{"compound": "gaseous AsMe2(OSiMe3)", "system": "name: dimethyl(trimethylsiloxy)arsine", "method": "ωB97M-V//ωB97X-D3(BJ)", "arsenic 4p content of the orbital vacated by vertical electron removal [%]": 46, "oxygen 2p content of the orbital vacated by vertical electron removal [%]": 17, "carbon 2p content of the orbital vacated by vertical electron removal [%]": 14, "arsenic 4s content of the orbital vacated by vertical electron removal [%]": 13, "hydrogen 1s content of the orbital vacated by vertical electron removal [%]": 6, "RMS radius of the orbital vacated by vertical ionization [angstrom]": 1.8}